Simulation summary

Compound & Space group & Case & Functional & Remark & Isotropic ¹⁷O hyperfine constant A$_{iso}$ [MHz] & Anisotropic ¹⁷O hyperfine coupling constant b (A∥ = a + 2b) [MHz] \\
\hline
HfO$_{2}$ (hafnia) & Pca2$_{1}$ & vacancy–Al defect pair ($\mathrm{V_{O}}$–$\mathrm{Al_{Hf}}$), charge 0, spin 1/2, on the O site with 4 Hf at a mean 2.18 Å, about C1 symmetry, nucleus: O with 4 Hf at 2.12 to 2.22 Å, 2.21 Å from the atom with the most spin & r2SCAN on HSE06 geometries & the electron may be partly the host's own; in a test radical the isotropic part was over 25% off the all-electron value & -17.6 & -4.20 \\